Simulation summary

pyrochlore Y2Ge2O7 by HSE06 → computed least direct gap 5.31 eV, computed band gap with spin-orbit coupling 5.19 eV
Ba2B2O5 (No. 14) by r2SCAN → mean electron mass 0.54 electron masses